Calculated properties

crystal; space group; case; method; calculated electronic band gap [eV]
LiCuS2; Pnnm; -; PBEsol+D3(BJ); 0.39
MgLu2O4; I4/mmm; on the lattice of MgLa2O4; r2SCAN meta-GGA; 3.00